| Formula | Space group | Case | Theory | Result |
|---|---|---|---|---|
| In2SnC | P63/mmc | - | GGA-PBEsol | average DOS within approximately ±0.2 eV of the Fermi level 0.258 states/eV per atom |
| trigonal HfVSe$_2$Te$_2$ | P3m1, no. 156 | at 1.5 GPa | rMS-RPBEl | average DOS within approximately ±0.2 eV of the Fermi level 0.468 states/eV per atom; spin polarization ratio near the Fermi energy 57.20 %; largest local magnetic moment (spin contribution) 1.556 Bohr magnetons |